Simulation summary

formula	space group	system	method	remark	result
(012) Cs2CdGeSe4 surface	Pca21, orthorhombic	-	r2SCAN+rVV10	-	surface formation energy 0.34 J/m2
Mg6BiSbN2	Fm-3m, cubic	-	r2SCAN+rVV10	-	density 5.08 g/cm3; E_hull (compound itself excluded from the hull) 1 meV/atom; energy of cohesion 3.31 eV atom⁻¹
TiPo2O6	Pbcn, orthorhombic	-	HSE06	-	mean atomic volume 13.0 A^3/atom
BiCuO2	P21/m	-	r2SCAN+rVV10	-	magnetic moment 0.00 Bohr magnetons per atom
PbSn3Ge2Te6	P3m1, trigonal	-	r2SCAN+rVV10	-	density 6.67 g/cm3; E_hull (compound itself excluded from the hull) 27 meV/atom; energy of cohesion 3.27 eV atom⁻¹
GaAlSb2	P-4m2, tetragonal	temperature: 300, bands: hse06, carriers: electrons, doping: 19	strained cells' stresses (r2SCAN+rVV10)	-	longitudinal elastic constant supplied to AMSET 101 GPa
FeAl(BO3)2	R-3, rhombohedral	temperature: 300, grain: 20, mass of: Al, mass: 55.9	Boltzmann equation in r2SCAN+U, with Al's mass set to 55.9	-	mean relative phonon linewidth at 300 K (BTE, r2SCAN+U, one element's mass changed) 0.90 %; relative coherence contribution to the lattice thermal conductivity at 300 K (BTE, r2SCAN+U, mass of one element modified) 2.00 %; proportion of heat-carrying phonon scattering caused by 4-phonon interactions at 300 K (Peierls-Boltzmann equation, r2SCAN with a Hubbard U correction, one element assigned a different mass) 3.0 %; phonon mean free path at 50% cumulative lattice thermal conductivity at 300 K (BTE, r2SCAN+U, one element's mass changed) 41.4 nm
Zr2Nb5In	P4/mmm, tetragonal	-	r2SCAN	-	logarithmic moment ω_log of the Eliashberg spectral function at the r2SCAN level 12.4 meV; r2SCAN London penetration depth λ_L in the clean limit 56 nm; clean-limit coherence length (r2SCAN) 20 nm; relative width of the superconducting gap distribution on the Fermi surface (r2SCAN functional) 40 %; λ_ep⟨(ħω)²⟩ with the r²SCAN functional 296 meV²
BaSr2AlP3	Cmce, orthorhombic	-	r2SCAN+rVV10	-	mean atomic volume 27.8 A^3/atom
Hf2Be2C3	R-3m, rhombohedral	-	r2SCAN	-	G-modulus 207 GPa; elastic modulus (E) 478 GPa
(001) HfAlAs surface	P4/nmm, tetragonal	-	PBEsol	-	surface formation energy 0.58 J/m2
Zn2GeSiAs4	Pc, monoclinic	-	HSE06	-	magnetic moment 0.00 Bohr magnetons per atom
(021) Cu2SiTe3 surface	Cmc21, orthorhombic	-	r2SCAN	may be polar	surface formation energy 0.34 J/m2
K8SnBi4	Fd-3m	-	r2SCAN+rVV10	-	density 3.74 g/cm3; E_hull (compound itself excluded from the hull) -26 meV/atom; energy of cohesion 2.13 eV atom⁻¹
InSbTe	Pnma, orthorhombic	-	HSE06	-	calculated bandgap 0.77 eV
HfTi2B6	P6/mmm	-	Ziman's formula (on r2SCAN's electron-phonon coupling, with PBEsol's spin-orbit correction)	-	temperature coefficient of the phonon-limited resistivity at 300 K (r2SCAN, with any spin-orbit correction) 0.536 % per K
SnGeSe2	P213	-	r2SCANh	-	magnetic moment 0.00 Bohr magnetons per atom
BaMg4SnBi2	R-3m	temperature: 900, bands: hse06, carriers: electrons, doping: 19	derived from AMSET without the carriers' screening of phonons (r2SCAN's bands fitted to HSE06's, with spin-orbit coupling), and from the phonons' Boltzmann equation (r2SCAN)	-	maximum n-type thermoelectric figure of merit at 900 K (κ_L scaled from 300 K) 1.13
Si2CN4	P63/m	-	HSE06	-	calculated bandgap 3.73 eV
Al7Sn2GeSiSb7	P3m1, trigonal	-	r2SCAN+rVV10	-	E_f -0.14 eV atom⁻¹
Tl2TeS	Fmmm, orthorhombic	temperature: 300, bands: hse06, doping: 20	r2SCAN's bands fitted to HSE06's (with spin-orbit coupling)	-	E_g used (HSE06+SOC, < 0 for band overlap) 0.28 eV
SnGe5O12	P-31m	-	r2SCAN	-	K_0 243 GPa
Mg2Fe3GeSi2N8	P1	-	r2SCAN	-	G-modulus 85 GPa; elastic modulus (E) 221 GPa
CuNi3O4	P4122	-	r2SCAN+U+rVV10	-	E_f -1.09 eV atom⁻¹